DFT results

formula & symmetry & functional & μ₀M (noncollinearity allowed) [T] & net moment per magnetic atom from an unconstrained noncollinear calculation [μB] \\
\hline
CsSrFe3O6 & P21 & r²SCAN+U & 0.00 & 0.00 \\